DFT results

formula & symmetry & system & theory & result \\
\hline
Cu$_2$Cd$_{0.5}$Mg$_{0.5}$SiSe$_4$ & Pmn2$_1$, No. 31 & disordered solid solution & r²SCAN & ⟨d$_{NN}$(Cd–Se)⟩ 2.66 Å; ⟨d$_{NN}$(Mg–Se)⟩ 2.60 Å \\
Mg$_{0.875}$Zn$_{0.125}$TiO$_3$ & R$\bar{3}$, No. 148 & disordered solid solution & r²SCAN & ⟨d$_{NN}$(Zn–O)⟩ 2.12 Å; ⟨d$_{NN}$(Mg–O)⟩ 2.10 Å \\